rev-vdW-DF2 gives the band of the bend of OH bonded to two Hf (the 2nd highest in wavenumber of 3 such; one mode per cell) at the reacting site after the step O-H* + HfCl4 → O-HfCl3* + HCl on hydroxylated monoclinic HfO2(-111), with 2.3 terminal OH and 2.3 bridging OH per nm² (1.3 nm² cell) (remark: not checked against measurements; the product may have lower forms) an infrared intensity I⊥ (per cell, field perpendicular to the surface plane) of 14 km/mol.